crystal	case	functional	remark	E(layer 2) − E(layer 6) [eV]	layer-6-to-layer-4 segregation energy, negative values favour segregation [eV]
clean InAs(111)B-2×2	neutral Ga atom on In's site, 1.92 nm² cell	ωB97M-V//r²SCAN+rVV10	r2SCAN+rVV10 missed its lab check	-0.17	0.10